compound  system  functional  remark  E_th (thermochemical, 0 K) [eV]
gas-phase ion-pair formation e⁻ + Ta(vinyl)Cl4 → Ta(vinyl)Cl3⁺ + Cl⁻ + e⁻  -  CCSD(T)//ωB97X-D3(BJ)  not checked against measurements  7.05
gas-phase dissociative ionization e⁻ + SbMe2(OiPr) → SbMe2 + OiPr⁺ (rearranged) + 2 e⁻  -  PBE0-D3(BJ)//ωB97X-D3(BJ)  not checked against measurements  8.52
gas-phase dissociative electron attachment e⁻ + Sb(NEtMe)2(OH) → Sb(NEtMe)(OH)⁻ + NEtMe  -  r2SCAN-D4//ωB97X-D3(BJ)  not checked against measurements  1.16
gas-phase dissociative ionization e⁻ + Ge(hmds)(OH) → Ge(OH) + hmds⁺ (rearranged) + 2 e⁻  hmds: bis(trimethylsilyl)amido  PBE0-D3(BJ)//ωB97X-D3(BJ)  not checked against measurements  9.43
gas-phase dissociative ionization e⁻ + SnH(NMe2)2 → Sn(NMe2)2⁺ + H + 2 e⁻  -  CCSD(T)//ωB97X-D3(BJ)  not checked against measurements  8.28
gas-phase dissociative ionization e⁻ + WCl5(OtBu) → WCl5 + OtBu⁺ (rearranged) + 2 e⁻  -  B2GP-PLYP-D3(BJ)//ωB97X-D3(BJ)  not checked against measurements  9.20
gas-phase dissociative electron attachment e⁻ + CuCp(PH3) → Cu(PH3)⁻ (as loosely held pieces) + Cp  -  CCSD(T)//ωB97X-D3(BJ)  not checked against measurements  3.11
gas-phase dissociative electron attachment e⁻ + ScH(NMe2)2 → Sc(NMe2)2⁻ + H  -  r2SCAN-D4//ωB97X-D3(BJ)  not checked against measurements  2.66
gas-phase reaction e + Sn(O₂CH)₂ → Sn(O₂CH) + O₂CH⁺ + 2e with rearrangement of the cation  -  CCSD(T)//ωB97X-D3(BJ)  not checked against measurements  11.83
gas-phase dissociative ionization e⁻ + Ga(NH2)(NHtBu)2 → Ga(NH2)(NHtBu)⁺ + NHtBu + 2 e⁻  -  r2SCAN-D4//ωB97X-D3(BJ)  not checked against measurements  9.50
gas-phase dissociative electron attachment e⁻ + ScCl2(OSiMe3) → ScCl(OSiMe3)⁻ + Cl  -  CCSD(T)//ωB97X-D3(BJ)  not checked against measurements; spin-contaminated  4.04
gas-phase dissociative ionization e⁻ + ScCl3(SMe2) → ScCl2(SMe2) + Cl⁺ + 2 e⁻  -  CCSD(T)//ωB97X-D3(BJ)  not checked against measurements  18.43
gas-phase dissociative electron attachment e⁻ + MgCp(NEt2) → MgCp⁻ + NEt2  -  r2SCAN-D4//ωB97X-D3(BJ)  not checked against measurements  2.03
the gas-phase ion-pair formation e⁻ + SnCl3(hfac) → SnCl2(hfac)⁺ + Cl⁻ + e⁻  hfac: hexafluoroacetylacetonato  B2GP-PLYP-D3(BJ)//ωB97X-D3(BJ)  not checked against measurements  7.37
gas-phase dissociative electron attachment e⁻ + Ti(OMe)4(AsH3) → Ti(OMe)3(AsH3)⁻ + OCH3  -  r2SCAN-D4//ωB97X-D3(BJ)  not checked against measurements; a ground state's spin is unsure  4.00
the gas-phase dissociative ionization e⁻ + Ru(CO)4(py) → Ru(CO)3(py) + CO⁺ + 2 e⁻  py: pyridine  r2SCAN-D4//ωB97X-D3(BJ)  not checked against measurements  15.15
gas-phase ion-pair formation e⁻ + MgCp(NEt2) → MgCp⁻ + NEt2⁺ (rearranged) + e⁻  -  r2SCAN-D4//ωB97X-D3(BJ)  not checked against measurements  7.29
gas-phase ion-pair formation e⁻ + Ti(C5Me5)H3 → TiH3⁻ + C5Me5⁺ + e⁻  -  r2SCAN-D4//ωB97X-D3(BJ)  not checked against measurements  9.38
electron-induced loss of a singly charged fluorine cation from gas-phase HfF₄(OH₂) leaving neutral HfF₃(OH₂) and 2 free electrons  -  CCSD(T)//ωB97X-D3(BJ)  not checked against measurements  24.33
gas-phase dissociative electron attachment e⁻ + MnCp(CO)(OH2) → MnCp(CO)⁻ + H2O  -  B2GP-PLYP-D3(BJ)//ωB97X-D3(BJ)  not checked against measurements; a ground state's spin is unsure; spin-contaminated  -0.17
gas-phase dissociative electron attachment e⁻ + SeCl(NEt2) → Se(NEt2)⁻ + Cl  -  PBE0-D3(BJ)//ωB97X-D3(BJ)  not checked against measurements  1.19